crystal; symmetry; theory; calculated band gap [eV]
triclinic C12H12N2Te2; P-1; RS-DDH; 3.20
Ca2CoO3; Immm; vdW-DF2; 0.00